Within PBE, the (10-10) hcp elemental iron surface in P63/mmc, #194 (t_film = 17.0 Å) (remark: doubtful) is found to have a calculated band gap of 0.00 eV. Experimentally, bulk Fe (Im-3m) has a band gap of 0 eV (a metal, no gap).

the (010) NbW surface in Cmmm, #65 (t_film = 11.4 Å) was studied in PBEsol, where its calculated band gap equals 0.00 eV.

Within revTPSS, zirconium boride in Cmmm, #65 is found to have a calculated band gap of 0.00 eV.

the (11-20) KLiNb2Se4 surface in P-3m1, #164 (t_film = 3.5 Å) was studied in PBEsol, where its calculated band gap equals 0.00 eV.

Within HSE03, the (11-20) surface of Pb4SnS2Te3 in R-3m (4.4 Å film) is found to have a calculated band gap of 1.64 eV.

Within PBEsol, La2Pt3AuSn2Si2 in C2, #5 is found to have a calculated band gap of 0.00 eV.

the (110) fcc palladium surface (t_film = 11.0 Å) was studied in PBEsol, where its calculated band gap equals 0.00 eV. Experiment gives bulk Pd (Fm-3m) a band gap of 0 eV (a metal, no gap).

A (100) film of GaAlO3 (about 12 Å thick (on the ordered crystal's own axes)) was studied in HSE06@PBE, where its calculated band gap equals 4.74 eV.